Computed values

With r²SCAN+U+rVV10, we obtain for Cu2CoSbO5 (Cm, no. 8) a magnetic moment of 0.03 μB per atom.
With DFT (r2SCAN), we obtain for Zn3Fe2SiS8 (Pc) a magnetic moment of 0.00 μB per atom.
Calculations on Sn3O5Te (P-62m, no. 189) with r²SCAN+rVV10 yield a magnetic moment of 0.00 μB per atom.
With DFT (r2SCAN), we obtain for Ru2O3 (C2/c) a magnetic moment of 0.00 μB per atom.
With DFT (r2SCAN), we obtain for MgIr2Zn5 (P4/mmm, no. 123) a magnetic moment of 0.00 μB per atom.
With r²SCAN+rVV10, we obtain for (AsF3)(BF3) (P1, no. 1) a magnetic moment of 0.00 μB per atom.
With DFT (r2SCAN), we obtain for Ti2GaSi (P21) a magnetic moment of 0.00 μB per atom.
Calculations on Na2ZnBe2O4 (Cm, no. 8) with DFT (r2SCAN) yield a magnetic moment of 0.00 μB per atom.
Calculations on NdMn2Ge2 (I4/mmm, no. 139) with DFT (r2SCAN) (remark: 4f moments left out) yield a magnetic moment of 0.00 μB per atom. Experimentally, NdMn2Ge2 (I4/mmm) has a saturation moment per atom of 1.2 μB (ThCr2Si2 type, powder, 4.2 K, at 20 kOe, Faraday method).
With DFT (r2SCAN), we obtain for HoMnFeCP (C2/m) (remark: 4f moments left out) a magnetic moment of 0.00 μB per atom.
With r²SCAN+U, we obtain for Mg4Mo2O9 (C2/c, no. 15) a magnetic moment of 0.13 μB per atom.
With DFT (r2SCAN), we obtain for Nb3Ge5 (P2_1/c, no. 14) a magnetic moment of 0.00 μB per atom.
With DFT (r2SCAN), we obtain for Cs2Au3 (Immm, no. 71) a magnetic moment of 0.00 μB per atom.
Calculations on Li2BeGeO4 (I-4, no. 82) with DFT (r2SCAN) yield a magnetic moment of 0.00 μB per atom.
Calculations on FeScAlCrTe6 (Cm) with r²SCAN+rVV10 yield a magnetic moment of 0.00 μB per atom.
Calculations on Cu3ScTi3O9 (P3) with DFT (r2SCAN) yield a magnetic moment of 0.00 μB per atom.
With r²SCAN+U, we obtain for Mg3VO4 (Pm-3m, no. 221) a magnetic moment of 0.00 μB per atom.
Calculations on MoP2 (molybdenum diphosphide) (Pnnm, no. 58) with r²SCAN+rVV10 yield a magnetic moment of 0.00 μB per atom.
Calculations on Ca3CSe (Imm2) with DFT (r2SCAN) yield a magnetic moment of 0.00 μB per atom.
With DFT (r2SCAN), we obtain for ZrV2O5 (Cmcm, no. 63) a magnetic moment of 0.00 μB per atom.
With r²SCAN+U, we obtain for Ca3Co3Fe2O12 (Pm, no. 6) a magnetic moment of 0.65 μB per atom.
With DFT (r2SCAN), we obtain for Sr2Sc2O5 (P-3m1, no. 164) a magnetic moment of 0.00 μB per atom.
Calculations on NbPTe3Se (P-1) with r²SCAN+rVV10 (remark: the magnetic order is undecided) yield a magnetic moment of 0.00 μB per atom.
With DFT (r2SCAN), we obtain for HfGe3 (P-3m1) a magnetic moment of 0.00 μB per atom.